DFT results

- Hg4S2SeTe (space group P3m1): PET-OMat-S+D3(BJ) (machine-learned potential) (remark: without LO-TO splitting) highest optical phonon frequency at Γ 269 cm-1
- NaCaLuF6 (space group P3): r²SCAN (remark: without LO-TO splitting) highest optical phonon frequency at Γ 443 cm-1